Computed values

Crystal & Symmetry & Case & Theory & Remark & Result \\
\hline
monoclinic As2Se3 & P21/c & Zn on As's site, on the 4e site with 3 Se neighbours at a mean 2.42 Å & r²SCAN+rVV10 & - & distance from the Zn atom to its nearest neighbour, Se (charge +3) 2.46 Å; displacement of the Zn atom from the lattice site (charge +3) 2.34 Å; distance from the Zn atom to its nearest neighbour, Se (charge +1) 2.38 Å; displacement of the Zn atom from the lattice site (charge +1) 1.25 Å; distance from the Zn atom to its nearest neighbour, Se (charge -1) 2.40 Å; displacement of the Zn atom from the lattice site (charge -1) 0.57 Å \\
O-site vacancy in an amorphous InGaZnO4 model cooled at 3 K/ps & - & model 5 (168 atoms/cell), Fermi level at E_C, reservoir ½O2 & r²SCAN & a learned potential made the glass; not checked against measurements & formation energy at the most stable site (charge +2) 1.96 eV \\
dehydrated a-SiO2 (1.4 free OH nm⁻², strained and exposed Si) & - & inhibitor layer of aniline (bound by aniline → C6H6N* + H*, opening a bond of the surface), 1.45 nm² surface unit cell & HSE06-D3(BJ)//r²SCAN+rVV10 & r2SCAN+rVV10 missed its lab check on layers' densities and losses; one more molecule would fit; one patch of a glass that a learned potential made; sensitive to the site; the slab has a lower form & saturation coverage (until sites run out or further molecules gain over 1.2 eV less than the first) 1.4 molecules per nm² \\
isolated neutral Zn–Pd atom pair & - & lowest-energy state found, zero impact parameter, as a function of c.m. collision energy & scalar-relativistic LDA & not checked against measurements & distance of closest approach (at 1000 eV) 0.614 Å; distance of closest approach (at 3000 eV) 0.4445 Å \\